Calculated properties

crystal; space group; case; theory; remark; result
hydrogen-passivated germanium (110) surface outside the reaction site; -; reaction GeH3SiH3(g) → GeH3* + SiH3* (dissociative adsorption) at two bonded surface atoms (bare Ge and bare Ge), cell cross-section 1.36 nm² parallel to the surface; RPBE//r2SCAN+rVV10; "r2SCAN+rVV10 missed its lab check on barriers; a lower path may exist; other bonds change too; the product isn't quite the equation's"; reverse reaction barrier 0.42 eV
reaction Al(C2H5)2(EtCp)* → Al(C2H5)2* + (EtCp)* on Al-terminated Ni2Al3(10-11); -; -; harmonic transition-state theory on r2SCAN+rVV10//rev-vdW-DF2; the same calculation in rev-vdW-DF2 missed its lab check on barriers; "log₁₀(k_−1/s⁻¹), reverse step, per site with θ = 1 for each reacting adsorbate, T = 300 °C 8.0; log10 of the fraction of gas-phase collisions with the surface that lead to reaction at 300 °C 0.0"
gas-phase dissociation MoCpMe2 → MoCpMe + CH3; -; -; CCSD(T)//ωB97X-D3(BJ); "not checked against measurements; a ground state's spin is unsure"; energy required to break the bond at T = 0 K 2.29 eV
co-substituted orthorhombic HfO2 (space group Pbcn, No. 60) with cation-site occupancies of 12.5% Y and 6.25% Ti and 3.12% of the O sublattice unoccupied to balance the charge; -; zero pressure, one Hf26Y4Ti2O62 SQS; r2SCAN+rVV10; -; "ECN of Y 5.8; mean bond length around Y 2.250 angstrom; ECN of Hf 5.6; mean bond length around Hf 2.073 angstrom; ECN of Ti 4.6; mean bond length around Ti 1.908 angstrom"
amorphous Si3N4 surface terminated with 4.3 NH2 and 4.3 NH per nm²; -; "etch step (*N)SiF3 + H2O(g) → *NH + SiF3(OH)(g) (H2O breaking the last Si-N back bond; once the site has reacted with 2 HF), four-coordinate Si site, Si-F = 1.57/1.58/1.59 Å and Si-N = 1.68 Å in the initial state, 1.68 Å bond dissociates, 1.16 nm² periodic cell"; RPBE//r2SCAN+rVV10; "not checked against measurements; one patch of a glass that a learned potential made; one site of one small amorphous model; the reference surface relaxed to a lower form; the surface is metastable, as it has a lower form"; energy of adsorption before reaction (negative = favourable) -0.23 eV
gold interstitial in hydrogenated SiCN glass, 39 at.% hydrogen; -; cell average, taking the minimum-energy configuration from each cell; HSE06 on r2SCAN geometries; "not checked against measurements; the glass is a bond-switching model; charge or spin leaves the guest in some cells; this method may prefer other sites; a charge between them is left out, as it didn't stay on the guest; inside a band"; (3+/1+) charge transition level above the VBM -0.02 eV
In-Ga-O in the amorphous phase (In:Ga at. ratio 1:5); -; "O atom (neighbours Ga at 1.83 Å (which has 4 O), Ga at 1.95 Å (5 O), In at 2.07 Å (4 O); 2.74 Å from the defect) at an O vacancy (charge +2; the missing O was bonded to 1 In and 2 Ga; nearest metals Ga at 2.2 Å, Ga at 2.4 Å, Ga at 2.8 Å, Ga at 2.8 Å and In at 2.9 Å)"; HSE06 on r2SCAN geometries; "such values missed their lab check; a learned potential made the glass"; "¹⁷O C_Q 6.17 MHz; EFG asymmetry parameter η 0.47"
fluorinated monoclinic HfO2(-111), with 18.3 F per nm², after adding 3.1 HF per nm²; -; one impact of a neutral 25 eV Ar atom, normal incidence, aim point 0.1 Å from the highest-lying Hf, line–atom distances 0.82 Å (F, 1.7 Å above top) and 0.10 Å (Hf, at top), 0 K slab; RPBE molecular dynamics; "not checked against measurements; one trajectory, not a mean"; "number of ruptured slab bonds left unhealed between the remaining atoms after relaxation 2; number of bonds newly made in the slab between the atoms left, after relaxation 2"
the reaction CH4* → CH3* + H* on Al-terminated NiAl(100); -; -; r2SCAN+rVV10//rev-vdW-DF2; not checked against measurements; reaction energy relative to isolated adsorbed species, without coadsorbate interactions -0.74 eV
solid Sc(C12H24N3)3 (C12H24N3 has SMILES CC(C)N=C([N-]C(C)C)N1CCCCC1); -; molecular solid in P-1, primitive cell of 2 formula units, assumed to pack like the corresponding cerium compound; PBE0-D4//rev-vdW-DF2; the same calculation in rev-vdW-DF2 missed its lab check on differences between like compounds; "electronic sublimation energy (no vibrational corrections) 141.4 kJ mol⁻¹; molar enthalpy of sublimation at T = 298 K, taken as the electronic sublimation energy minus 2RT 136.4 kJ mol⁻¹; D4 dispersion contribution to the static sublimation energy 179.9 kJ mol⁻¹"
4H-carborundum; P6_3mc, #186; substitutional Ru on the Si site, 4H polytype, charge -1, spin 1/2, on the hexagonal site of Si, about Cs symmetry, nucleus: C with 4 Si at 1.88 to 1.90 Å, 4.77 Å from the atom with the most spin; r2SCAN on HSE06 geometries; in a test radical the isotropic part was over 25% off the all-electron value; "¹³C Fermi contact term a 16.5 MHz; dipolar part of the ¹³C hyperfine interaction, (A∥ − A_iso)/2 1.27 MHz"
amorphous In-Ga-Zn oxide (In:Ga:Zn = 2:3:1); -; "O atom (bonded to 1 In and 2 Ga; 3.81 Å from the defect) at an O vacancy holding one H (charge +1; as H on metal; the missing O was bonded to 1 In and 2 Ga; nearest metals Ga at 1.6 Å, In at 2.5 Å, Ga at 2.8 Å, Ga at 2.8 Å and In at 3.2 Å)"; r2SCAN meta-GGA; "such values missed their lab check; a learned potential made the glass; includes a lasting rearrangement of the glass"; "¹⁷O C_Q 5.71 MHz; EFG asymmetry parameter η 0.53"